[Kwant, on bands from HSE06 with spin-orbit coupling] tetragonal Cu1 Ge1 In1 S4 (space group #82): forward peak current density of the tunnel junction = -0.5 log₁₀ of A/cm², tunnelling resistance at zero bias = -1.2 log₁₀ of Ω cm², J_tunnel at 0.3 V reverse bias = 1.9 log₁₀ of A/cm²
[DFT (r2SCAN)] rhombohedral Ba2 Ni1 O6 Te1 (space group #166): net magnetic moment μ = 0.00 μB per atom
[DFT (r2SCAN)] monoclinic Al11 La6 O28 Ta1 (space group #5): mean atomic volume = 12.4 Å^3/atom
[hybrid DFT (HSE06)] rhombohedral B1 Be2 F1 O3 (space group #167): computed VBM–CBM gap = 8.16 eV
[r2SCAN+rVV10] tetragonal As4 Cd1 Sn2 Zn1(001) (space group #82): E_surf = 0.81 J/m²
[G₀W₀@r2SCAN] rhombohedral Hf1 N2 Ti1 (space group #166): τe at 2 eV (G₀W₀) = 3.4 fs, G₀W₀ IMFP for 2 eV electrons = 1.2 nm, G₀W₀ IMFP for 5 eV electrons = 0.6 nm, G0W0 hole lifetime at 2 eV = 4.2 fs, hole λ_inel (2 eV, G₀W₀) = 3.6 nm
[DFT (r2SCAN)] orthorhombic F4 La1 Tl1(001) (space group #62): IP = 6.39 eV
[DFT (r2SCAN)] cubic In7 Ni3(110) (space group #229), no spin: work function Φ = 4.15 eV
[hybrid DFT (HSE06)] orthorhombic I3 Li1 Sn1 (space group #36): computed VBM–CBM gap = 2.93 eV
[DFT (r2SCAN)] orthorhombic Mo1 Nb1 W1 (space group #42): net magnetic moment μ = 0.00 μB per atom
[HSE06 with spin-orbit coupling where it matters, over all directions] orthorhombic Be1 O3 Zn2 (space group #36): electron effective mass = 0.35 m0
[r2SCAN, intrinsic part, bands filled at 300 K] zeta-Ta₄C₃ (space group #166): unconventional spin Hall conductivity (r²SCAN, spin polarisation along the spin flow) = 32 ħ/e S/cm, spin Hall conductivity σSH from the r2SCAN meta-GGA = -622 ħ/e S/cm
[DFT (r2SCAN)] Ag2CdGeTe4 (space group I-4): ε∞ (r2SCAN) = 11.23
[r2SCAN+rVV10] tetragonal Ge1 Li1 Sc4 Te4 (space group #87): compression modulus = 57 GPa
[r2SCAN+rVV10] Ba2SbBr (space group R-3m): phonon thermal conductivity κph in the direction where it is highest, from the Boltzmann equation with r2SCAN at 300 K = 1.79 W m-1 K-1
[hybrid DFT (HSE06)] monoclinic Ag2 Cd1 S2 Se2 Si1 (space group #5): computed min. direct gap = 1.87 eV
[DFT (r2SCAN)] rhombohedral Ga3 Pd32 Te9 (space group #146): net magnetic moment μ = 0.00 μB per atom
[r2SCAN, harmonic] orthorhombic C2 Hf1 Ta2 (space group #71): max. phonon freq. (r2SCAN) = 713 cm^-1, softest cell-doubling zone-boundary phonon in r2SCAN (imaginary frequencies given as negative) = 46 cm^-1, upper bound over lower bound of the lowest forbidden phonon frequency range (DFT-r2SCAN, 1 if there is none) = 2.67, harmonic ρc_v(298 K) from r2SCAN = 2.32 MJ/(m³·K)
[r2SCAN+U] triclinic Mo2 O13 V4 (space group #1): formation enthalpy = -2.18 eV atom⁻¹
[DFT (r2SCAN)] triclinic Na4 O5 W1(12̄2) (space group #2): E_surf = 0.72 J/m²
[DFT (r2SCAN)] rhombohedral F3 Li1 Zn1 (space group #161): net magnetic moment μ = 0.00 μB per atom
[r2SCAN+U] cubic Mg1 Mo2 O4(311) (space group #227) (remark: may be polar): E_surf = 1.79 J/m²
[DFT (r2SCAN)] wurtz-stannite Cu₂CdSiSe₄: net magnetic moment μ = 0.00 μB per atom
[r2SCAN+U+rVV10] Li5Cu2Fe5O12 (space group Imm2): compression modulus = 147 GPa